Calculated properties

| Compound | Symmetry | System | Functional | Result |
|---|---|---|---|---|
| rubidium hexafluoridobromate(V) (RbBrF6) | #166 | -1.5% biaxial strain in the (10-10) plane | r2SCAN+D3(BJ)-ATM | energy relative to the unstrained cell 1.009 meV/atom; mean in-plane stress, positive in tension -0.693 GPa |
| barium aluminum oxide (BaAl2O4) | #182 | +3% uniaxial strain along [0001] | MACE-MPA-0 (machine-learned potential) | energy relative to the unstrained cell 7.332 meV/atom; uniaxial stress, positive in tension 5.011 GPa |
| Al2 Lu1 Si2 | #164 | -0.8% biaxial strain in the (0001) plane | PET-OMat-S (machine-learned potential) | energy relative to the unstrained cell 1.141 meV/atom; mean in-plane stress, positive in tension -1.170 GPa |
| ordered MgS0.6Se0.2Te0.2 | #44 | +6.75% shear strain between [100] and [010] | DFT-PBEsol | energy relative to the unstrained cell 3.825 meV/atom; shear stress 0.726 GPa |